Calculated properties

[LAK on r2SCAN geometries] InGaZnO4 in a low-density amorphous state at 4.75 g/cm³, O atom (bonded to 2 In and 1 Zn; 3.77 Å from the defect) at an O vacancy (charge +2; the missing O was bonded to 1 In, 1 Ga and 1 Zn; nearest metals Ga at 2.1 Å, In at 2.5 Å, Zn at 2.5 Å, In at 3.3 Å and Ga at 3.4 Å) (remark: such values missed their lab check; a learned potential made the glass): ¹⁷O QCC (C_Q) = 4.48 MHz